Calculated properties

LaRuZn2 (C2/c) / r²SCAN / avg. Bader vol. (La): 22.4 Å^3 / avg. Bader vol. (Ru): 21.2 Å^3 / avg. Bader vol. (Zn): 17.4 Å^3
HfCr2S4 (C2/m, No. 12) / r²SCAN / avg. Bader vol. (Cr): 10.4 Å^3 / avg. Bader vol. (Hf): 12.9 Å^3 / avg. Bader vol. (S): 23.8 Å^3
Zr3Ir2Au3 (P-62m) / r²SCAN / avg. Bader vol. (Zr): 12.9 Å^3 / avg. Bader vol. (Ir): 21.7 Å^3 / avg. Bader vol. (Au): 22.4 Å^3
GaCa4N (Cmcm, No. 63) / r²SCAN+rVV10 / avg. Bader vol. (Ca): 17.6 Å^3 / avg. Bader vol. (Ga): 61.9 Å^3 / avg. Bader vol. (N): 20.6 Å^3
KCs2I3 (P-3m1, No. 164) / r²SCAN+rVV10 / avg. Bader vol. (Cs): 42.0 Å^3 / avg. Bader vol. (K): 23.9 Å^3 / avg. Bader vol. (I): 63.8 Å^3
RaHI (P4/nmm, No. 129) / r²SCAN+rVV10 / avg. Bader vol. (Ra): 31.3 Å^3 / avg. Bader vol. (H): 13.1 Å^3 / avg. Bader vol. (I): 48.0 Å^3
Bi2AlK3 (Ibam, No. 72) / r²SCAN+rVV10 / avg. Bader vol. (K): 26.8 Å^3 / avg. Bader vol. (Al): 14.6 Å^3 / avg. Bader vol. (Bi): 68.5 Å^3
Fe7Al3H2 (Cmmm) / r²SCAN / avg. Bader vol. (Fe): 13.5 Å^3 / avg. Bader vol. (Al): 8.8 Å^3 / avg. Bader vol. (H): 3.3 Å^3